Calculated properties

monoclinic hafnium oxide, Mn$_\text{Hf}$ defect, charge +2, spin 5/2, about C1 symmetry, nucleus: Mn with 6 O at 1.83 to 2.05 Å, part of the defect and with the most spin by hybrid DFT (HSE06) (remark: not checked against measurements) => quadrupole coupling eQVzz/h of ⁵⁵Mn 31.5 MHz, field-gradient asymmetry η 0.40